First-principles data

Task: estimate the PBE0-D3(BJ)/SMD//B3LYP-D4 with no outer waters result for the aqueous conversion of [Fe(C2H5NO2)(OH)(H2O)4]²⁺ (octahedral, sextet, ligand bound by 1 carboxyl O, protonated at amine N) to [Fe(C2H4NO2)(H2O)4]²⁺ (octahedral, sextet, ligand bound by 1 amine N and 1 carboxyl O) (balanced by liquid water; ligand, in any protonation state: glycinate) (remark: not checked against measurements).
Answer: standard free energy change ΔG° at 25 °C 11.3 kJ/mol

Q: What does ωB97M-V/SMD//B3LYP-D4 with 12 explicit outer waters and a learned potential's vibrations give for the aqueous conversion of [YCl2(H2O)6]⁺ (dodecahedral, singlet) to [YCl2(H2O)7]⁺ (tricapped trigonal prismatic, singlet) (mass-balanced with liquid-phase water) (remark: not checked against measurements; unsure by about 10 kJ/mol)?
A: The standard free energy change ΔG° at 25 °C is 19.0 kJ/mol.

Q: What does ωB97M-V/SMD//B3LYP-D4 with no outer waters give for the aqueous conversion of [Fe(C2H3O3)(H2O)4]²⁺ (octahedral, sextet, ligand bound by 1 alcohol O and 1 carboxyl O, protonated at carboxyl O) to [Fe(C2H4O3)(OH)(H2O)4]²⁺ (octahedral, sextet, ligand bound by 1 carboxyl O, protonated at alcohol O and carboxyl O) (balanced by liquid water; ligand, in any protonation state: glycolate) (remark: not checked against measurements)?
A: The standard free energy change ΔG° at 25 °C is 13.3 kJ/mol.

Task: estimate the ωB97M-V/SMD//B3LYP-D4 with no outer waters result for the aqueous conversion of [In(CH3N5)(OH)2(H2O)3]⁺ (distorted octahedral, singlet, ligand bound by 1 ring N, protonated at ring N) to [In(CH2N5)(OH)(H2O)5]⁺ (pentagonal bipyramidal, singlet, ligand bound by 1 ring N) (balanced by liquid water; ligand, in any protonation state: 5-aminotetrazolate) (remark: not checked against measurements).
Answer: standard free energy change ΔG° at 25 °C 9.9 kJ/mol

Q: What does r²SCAN-D4/SMD//B3LYP-D4 with no outer waters give for the aqueous conversion of [LaF(H2O)8]²⁺ (capped square antiprismatic, singlet) to [LaF(H2O)6]²⁺ (capped trigonal prismatic, singlet) (balanced by liquid water) (remark: not checked against measurements)?
A: The standard free energy change ΔG° at 25 °C is 0.9 kJ/mol.

Q: What does PBE0-D3(BJ)/SMD//B3LYP-D4 with no outer waters give for the aqueous conversion of [NbO(O2)(OH)3(H2O)]²⁻ (distorted pentagonal bipyramidal, singlet, ligand bound by 2 O) to [NbO(O2)(OH)3]²⁻ (pentagonal pyramidal, singlet, ligand bound by 2 O) (balanced by liquid water; ligand, in any protonation state: peroxide) (remark: not checked against measurements)?
A: The standard free energy change ΔG° at 25 °C is -10.9 kJ/mol.

Q: What does ωB97M-V/SMD//B3LYP-D4 with no outer waters give for the aqueous conversion of [Ta(HPO4)(OH)3(H2O)2] (distorted octahedral, singlet, ligand bound by 1 phosphoryl O, protonated at phosphoryl O) to [Ta(H2PO4)(OH)4(H2O)] (octahedral, singlet, ligand bound by 1 phosphoryl O, protonated at phosphoryl O ×2) (balanced by liquid water; ligand, in any protonation state: phosphate) (remark: not checked against measurements)?
A: The standard free energy change ΔG° at 25 °C is -6.4 kJ/mol.

Q: What does ωB97M-V/SMD//B3LYP-D4 with no outer waters give for the aqueous conversion of [SnCl2(H2O)4]²⁺ (octahedral, singlet) to [SnCl2(H2O)5]²⁺ (pentagonal bipyramidal, singlet) (mass-balanced with liquid-phase water) (remark: not checked against measurements)?
A: The standard free energy change ΔG° at 25 °C is 11.2 kJ/mol.

Task: estimate the r²SCAN-D4/SMD//B3LYP-D4 with no outer waters result for the aqueous conversion of [Mg(NH2OH)(H2O)5]²⁺ (octahedral, singlet, ligand bound by 1 O on N, protonated at amine N) to [Mg(NH2OH)(H2O)4]²⁺ (trigonal bipyramidal, singlet, ligand bound by 1 O on N, protonated at amine N) (balanced by liquid water; ligand, in any protonation state: hydroxylamine) (remark: not checked against measurements).
Answer: standard free energy change ΔG° at 25 °C 16.5 kJ/mol

Q: What does PBE0-D3(BJ)/SMD//B3LYP-D4 with no outer waters give for the aqueous conversion of [MoO2(C2O4)(H2O)2] (distorted octahedral, singlet, ligand bound by 2 carboxyl O) to [MoO2(C2HO4)(OH)(H2O)] (octahedral, singlet, ligand bound by 2 carboxyl O, protonated at carboxyl O) (balanced by liquid water; ligand, in any protonation state: oxalate) (remark: not checked against measurements)?
A: The standard free energy change ΔG° at 25 °C is -8.6 kJ/mol.

Task: estimate the ωB97M-V/SMD//B3LYP-D4 with 12 explicit outer waters and a learned potential's vibrations result for the aqueous conversion of [Bi(C2H3N3)(OH)(H2O)6]²⁺ (dodecahedral, singlet, ligand bound by 1 ring N, protonated at ring N) to [Bi(C2H3N3)(OH)(H2O)3]²⁺ (square pyramidal, singlet, ligand bound by 1 ring N, protonated at ring N) (balanced by liquid water; ligand, in any protonation state: 1,2,4-triazole) (remark: not checked against measurements; unsure by about 10 kJ/mol).
Answer: standard free energy change ΔG° at 25 °C 18.0 kJ/mol

Q: What does PBE0-D3(BJ)/SMD//B3LYP-D4 with no outer waters give for the aqueous conversion of [TiO(C2H2O4)(H2O)4]²⁺ (distorted octahedral, singlet, ligand bound by 1 carboxyl O, protonated at carboxyl O ×2) to [Ti(C2HO4)(OH)(H2O)3]²⁺ (octahedral, singlet, ligand bound by 2 carboxyl O, protonated at carboxyl O) (balanced by liquid water; ligand, in any protonation state: oxalate) (remark: not checked against measurements)?
A: The standard free energy change ΔG° at 25 °C is 4.0 kJ/mol.

Q: What does ωB97M-V/SMD//B3LYP-D4 with no outer waters give for the aqueous conversion of [RuO(NH3)(H2O)4]²⁺ (octahedral, triplet) to [Ru(NH3)(OH)2(H2O)3]²⁺ (octahedral, singlet) (mass-balanced with liquid-phase water) (remark: not checked against measurements)?
A: The standard free energy change ΔG° at 25 °C is 27.1 kJ/mol.

Q: What does ωB97M-V/SMD//B3LYP-D4 with no outer waters give for the aqueous conversion of [VOF2(H2O)3]⁺ (distorted octahedral, singlet) to [VOF2(H2O)2]⁺ (square pyramidal, singlet) (mass-balanced with liquid-phase water) (remark: not checked against measurements)?
A: The standard free energy change ΔG° at 25 °C is 11.0 kJ/mol.

Task: estimate the PBE0-D3(BJ)/SMD//B3LYP-D4 with no outer waters result for the aqueous conversion of [Fe(C2H3O3)(H2O)4]²⁺ (octahedral, sextet, ligand bound by 1 alcohol O and 1 carboxyl O, protonated at carboxyl O) to [Fe(C2H3O3)(H2O)5]²⁺ (octahedral, sextet, ligand bound by 1 alcohol O, protonated at carboxyl O) (balanced by liquid water; ligand, in any protonation state: glycolate) (remark: not checked against measurements).
Answer: standard free energy change ΔG° at 25 °C 10.1 kJ/mol

Task: estimate the PBE0-D3(BJ)/SMD//B3LYP-D4 with no outer waters result for the aqueous conversion of [CoF5(H2O)]²⁻ (octahedral, singlet) to [CoF5(H2O)]²⁻ (octahedral, quintet) (remark: not checked against measurements; a species may have a lower form).
Answer: standard free energy change ΔG° at 25 °C -54.1 kJ/mol